Simulation summary

Task: estimate the r2SCAN+rVV10 result for a free-standing ZrO2 slab (parent phase: monoclinic P21/c, orientation: (-101), cation layers: 8) (H2O coverage of 1 per 35 Å² on each side) (remark: not checked against measurements).
Answer: average bond length of 3-fold coordinated surface O 2.11 Å, average Bader charge on surface O atoms bonded to 3 cations -1.32 e, average M–OH bond length for surface OH coordinated to 1 cation 1.98 Å, mean QTAIM charge of surface OH with 1 nearest-neighbour cation -0.65 e, mean d(M–OH) for surface OH bonded to 2 cations 2.20 Å and average q_Bader of surface OH bound to 2 cations -0.69 e

Q: What does r2SCAN+rVV10 give for an unsupported 8-cation-layer (011) slab cleaved from ferroelectric o-Hf0.5Zr0.5O2 (Pca21) (c as the polar axis, Hf layers alternating with Zr layers, each surface carrying 5 adsorbed H2O per 37 Å²) (remark: not checked against measurements)?
A: The mean bond length of oxygen with 3 cation neighbours on the negatively polarised face is 2.07 Å, the average Bader charge of O bonded to 3 cations at the negative polar face is -1.28 e, the mean metal–OH distance for OH bonded to 1 metal atom at the negative polar face is 2.07 Å, the mean atoms-in-molecules (AIM) charge of OH linked to 1 cation on the negatively poled face is -0.67 e, the average cation–OH bond length for 2-fold coordinated OH on the negative polar surface is 2.16 Å and the mean net charge from Bader analysis of OH with 2 cation neighbours on the polarisation's negative face is -0.70 e.

Q: What does r2SCAN+rVV10 give for a free-standing HfO2 slab (parent phase: monoclinic P21/c, orientation: (010), cation layers: 6) (NH3 coverage of 2 per 26 Å² on each side) (remark: not checked against measurements)?
A: The average bond length of 3-fold coordinated surface O is 2.12 Å, the average Bader charge on surface O atoms bonded to 3 cations is -1.32 e, the mean d(M–OH) for surface OH bonded to 2 cations is 2.18 Å and the average q_Bader of surface OH bound to 2 cations is -0.72 e.